Crystal & Symmetry & Case & Method & Remark & Result \\
\hline
α-Si$_3$N$_4$ & P31c, trigonal & $\mathrm{Al_{Si}}$ center, 6c Wyckoff site, 4 N neighbors, mean distance 1.73 Å & r²SCAN & - & nearest-neighbour Al–N distance, charge state 0 1.79 Å; distance of the Al atom from the lattice site, charge 0 0.06 Å \\
wurtzite AlN & P63mc & Be on Al's site next to a vacancy of Al, net spin 1 μB at charge +1 and 0 μB at charge 0, in a metastable form at charge 0 & DD-r2SCAN & the same atoms are lower as another defect; such values missed their lab check & PL band width W(0 K) for electron capture by the +1 state 0.60 eV; emission linewidth at 0 K for hole capture by the 0 charge state 0.50 eV \\
layered hexagonal Al$_{0.67}$Sc$_{0.33}$N alloyed with La (16.7% of the cation sublattice), flat layers imposed & - & epitaxially strained to the (0001) plane of the wurtzite phase at +1% biaxial strain, single Al$_{24}$Sc$_{16}$La$_8$N$_{48}$ SQS & HSE06 on r2SCAN+rVV10 geometries & not checked against measurements & energy referenced to the wurtzite film 216.5 meV per formula unit \\
B incorporated in place of trivalent Si (bonded to three Si) near the interface of the HfO$_2$/Si(001) stack & - & depth 0.6 Å in the Si, upper (001) face against HfO$_2$, interface 1 & TASK & one site in one model; the same calculation in HSE06 missed its lab check & (0/-1) charge transition level above the Si VBM 0.73 eV \\
As1 Cu3 Se4 & I$\bar{4}$2m, tetragonal & r2SCAN lattice parameters and atomic positions & r2SCAN + Boltzmann transport with a constant mean free path & not checked against measurements & orbital MR (B ⊥ I, Bλ = 100 T nm, three-axis average) 2.2 %; orbital MR (B ⊥ I, Bλ = 1000 T nm, three-axis average) 73 %; relative resistivity change from orbital motion in a longitudinal magnetic field, averaged over three axes at Bℓ = 100 T nm 1.9 %; relative resistivity change from orbital motion in a longitudinal magnetic field, averaged over three axes at Bℓ = 1000 T nm 31 % \\
amorphous InGaZnO4 (cooled at 270 K/ps) & - & In atom (bonded to 6 O at 2.12 to 2.44 Å), defect-free, quenched sample 4 & r2SCAN with semicore states & such values missed their lab check, which had only other elements; a learned potential made the glass & ¹¹⁵In nuclear quadrupole coupling constant (C_Q) 235 MHz \\
ordinary-density a-SiO$_2$ constructed with a bond-switching algorithm & - & one He atom, at the minimum-energy site of one simulation cell, centre 3.05 Å from the closest atom of the guest-free glass, closest contact He···O = 3.06 Å & r2SCAN on r2SCAN+rVV10 geometries & not checked against measurements; the glass is a bond-switching model & E(host + dissolved gas) − E(host) − E(free gas) -0.01 eV \\
Ca3Hg2 & P4/mbm & r2SCAN structure & r2SCAN + Boltzmann transport with a constant mean free path & not checked against measurements & orbital MR (B ⊥ I, Bλ = 100 T nm, three-axis average) 4.8 %; orbital MR (B ⊥ I, Bλ = 1000 T nm, three-axis average) 65 %; relative resistivity change from orbital motion in a longitudinal magnetic field, averaged over three axes at Bℓ = 100 T nm 2.0 %; relative resistivity change from orbital motion in a longitudinal magnetic field, averaged over three axes at Bℓ = 1000 T nm 22 % \\
reaction Sc(CH3CH(CH2)CH3)Cp2* → Sc(CH3C(CH2)CH3)Cp2* + H* on Al/Sc-terminated Al3Sc(111) & - & - & r2SCAN+rVV10//rev-vdW-DF2 & the same calculation in rev-vdW-DF2 missed its lab check; a pose with a barely broken bond is lower & transition-state energy relative to the adsorbed reactant 0.57 eV \\
amorphous Ga-Zn-O with Ga:Zn = 5:1 & - & O atom (neighbours Ga at 1.82 Å (which has 5 O), Ga at 1.85 Å (4 O), Zn at 2.14 Å (4 O); 1.62 Å from the defect) at an O vacancy holding one H (charge 0; as H on metal; the missing O was bonded to 2 Ga and 2 Zn; nearest metals Zn at 1.8 Å, Ga at 1.9 Å, Zn at 2.2 Å, Ga at 2.3 Å and Ga at 3.2 Å) & LAK on r2SCAN geometries & a learned potential made the glass; this form is never the stable one in HSE06 & integrated s spin density within the atom's PAW sphere 0.005 electrons; p-projected spin density integrated over the atomic PAW sphere 0.108 electrons \\
on-surface decomposition Ni(CH$_3$N(CH$_3$)CH$_2$C(CH$_3$)O)* → Ni* + CH$_3$N(CH$_3$)CH$_2$C(CH$_3$)O* over Ni/Si-terminated NiSi(111) & - & - & rev-vdW-DF2 & the barrier may be too low, as DFT didn't follow the whole path & Ni-N separation at the saddle point for the dissociating bond 3.01 Å; transition-state imaginary-mode wavenumber with immobile slab atoms, sign dropped 19 cm^-1; net Bader charge of the adsorbate at the transition state -1.61 e; ZPVE correction to the forward barrier height -0.05 eV \\
amorphous Ga-Zn-O with Ga:Zn = 1:2 & - & Zn atom (neighbours O at 1.94, 1.94, 1.99 and 2.14 Å; nearest metal Ga at 2.80 Å; 3.04 Å from the defect) at an O vacancy holding one H (charge 0; as H on metal; the missing O was bonded to 1 Ga and 2 Zn; nearest metals Ga at 1.8 Å, Zn at 1.9 Å, Zn at 2.1 Å, Zn at 3.0 Å and Ga at 3.4 Å) & r²SCAN & a learned potential made the glass; this form is never the stable one in HSE06 & integrated s spin density within the atom's PAW sphere 0.002 electrons; p-projected spin density integrated over the atomic PAW sphere 0.003 electrons; spin-up minus spin-down d occupation in the atom's PAW sphere 0.002 electrons \\